Simulation summary

| Formula | Symmetry | System | Method | Remark | E_form [eV] |
|---|---|---|---|---|---|
| trigonal Ta2WCN2 | P3m1 | Ta(W) (q = 0) center, 24-atom supercell, elemental reference states | AM05 | doubtful: it includes the strain energy of another functional's geometry | -0.9 |
| tetragonal Ba2CuWO6 | I4/mmm | V(Ba) (q = 0) center, 30-atom supercell, elemental reference states | r2SCAN | - | 9.2 |
| SrW4O12 | Im-3m | neutral C interstitial, 34-atom cell, from the pure elements | r2SCAN | doubtful: the cell's symmetry or starting geometry may have kept it from a lower structure | 9.3 |
| tetragonal YNb2Pd9 | P4/mmm | Nb(Pd) (q = 0) center (site 3 of 4), 24-atom supercell, elemental reference states | HSE06 | doubtful: it includes the strain energy of another functional's geometry | -0.1 |